First-principles data

PBEsol gives adsorbed F* on the (111) facet of Rh [No. 225] (vicinal (332) face without reconstruction, 12.3 Å terraces separated by close-packed B ledges (triangular microfacets), one fluorine atom per 8.0 Å of ledge, F sitting at the centre of the terrace and bonding to 1 of its Rh atoms) (remark: not checked against measurements; on a coarse k-mesh; may be a saddle) an energy above its best site in the terrace's middle of 0.17 eV.